formula; space group; system; functional; remark; result
Nb2W3S5Se5; No. 8; ultrathin sheet, 1L nanosheet; optB88-vdW; doubtful; E_vac − E_CBM 5.57 eV
Mn; Fm-3m; neutral C interstitial, 27-atom cell; GGA-PBE; doubtful; max. displacement of host atoms 0.128 angstrom
hexagonal La2O3; P-3m1; (0001) surface, 18.1 Å film; PBE+D3; -; ionization potential (IP) 5.46 eV
IrIn2; Fddd; -; GGA-PBE; -; heat of formation -0.14 eV atom⁻¹
Sr2Ir3O8; R-3m; -; LAK; doubtful: the average over energy may be far from the value at the Fermi level itself, and can even change the other way; DOS within ~0.4 eV of EF 0.425 states/eV per atom
rutile germanium dioxide; No. 136; (001) slab, 11.6 Å thick layer; HSE06@PBE; -; ionization potential (IP) 8.32 eV
D019 Ti3Sn; No. 194; (0001) slab, 4.7 Å thick layer; LDA; -; DOS within ~0.2 eV of EF 1.952 states/eV per atom
TlSe-type thallium indium ditelluride; -; (101) slab, 5.4 Å thick layer; GGA-PBE; -; ionization potential (IP) 4.85 eV
RuIr; No. 166; (11-20) slab, 6.7 Å thick layer; SevenNet-l3i5 (machine-learned potential); -; surface energy 2.91 J/m2
Re (rhenium); No. 194; neutral V_Re (site 2 of 2), periodic cell with 36 atoms; GGA-PBE; -; DOS within ~0.4 eV of EF 0.804 states/eV per atom
Al4TeSeS2; -; sheet; r²SCAN; -; mean 2D Young's modulus 76.74 N/m
TaAg3; No. 221; (111) slab, 4.8 Å thick layer; GGA-PBE; -; DOS within ~0.2 eV of EF 1.333 states/eV per atom
Bi2Te3 (bismuth telluride); -; ultrathin sheet; PBEsol+D3(BJ); -; E_vac − E_CBM 4.36 eV
VNbO4; P21/c; (010) surface, 4.7 Å film; GGA-PBEsol; -; net magnetic moment μ 0.33 μ_B/atom
YScN2; No. 123; -; revPBE; doubtful: the gap is so narrow that the bands may be crossed or inverted; theoretical energy gap 0.13 eV
ordered Hf0.5Ti0.5O2; No. 12; (100) slab, 10.0 Å thick layer; PW91; -; ionization potential (IP) 6.06 eV